Compound & Space group & System & Functional & Calculated band-gap energy [eV] \\
\hline
ordered BaMg₀.₇₅Zn₀.₂₅ & P4/mmm & +2.4% biaxial strain in the (001) plane, other dimensions held & hybrid DFT (HSE06) & 0.00 \\